HfSnO4 (P21/c, #14) / r2SCAN meta-GGA / calculated band gap 3.28 eV
TaRuC2 (P4/mmm, #123) / PET-OMat-S (machine-learned potential) / V/N 10.7 Å³ per atom
KLiTa2O6 (R3, #146) / HSE06@PBE / calculated lowest direct bandgap 4.459 eV
magnesium diiodide, freestanding sheet / GGA-PBE / average two-dimensional elastic modulus E2D 27.83 N/m